Simulation summary

ferroelectric Pca2_1 Hf0.5Zr0.5O2(001) film sandwiched between Ti-terminated TiN(111) electrodes under short-circuit conditions, 8 cation planes thick, ordered alloy, rock-salt TiN strained to fit the film, abrupt single-domain model, polarization counted from cubic fluorite, with V in place of all the outermost cations and 1/2 O added for each outermost cation at its top interface, polarized toward the top interface, planes counted from the interface that the polarization points away from | r2SCAN+rVV10 (remark: not checked against measurements) | polar cation–anion offset (out of plane, cation plane no. 8) 0.12 Å